Calculated properties

Task: estimate the r2SCAN result for Pb on Ti's site in anatase TiO2 in I41/amd (remark: this charge state isn't settled).
Answer: distance from the Pb atom to its nearest neighbour, O (charge 0) 2.06 Å, displacement of the Pb atom from the lattice site (charge 0) 0.00 Å, distance from the Pb atom to its nearest neighbour, O (charge -2) 2.20 Å and displacement of the Pb atom from the lattice site (charge -2) 0.01 Å